w-BN (P63mc) / HSE06 / calculated energy gap 6.52 eV; vs measured: BN (hexagonal, P63/mmc): band gap = 6.4 eV (approximate)
monoclinic Ge1 Mo1 O4 (C2/m, No. 12) / PBEsol / calculated energy gap 0.00 eV
monoclinic Ge2 O7 Tl2 (P2_1/c, No. 14) / HSEsol / calculated energy gap 2.16 eV
hexagonal Hf5 Ni1 Sb3 (P6_3/mcm, No. 193) / r²SCAN+rVV10 / calculated energy gap 0.00 eV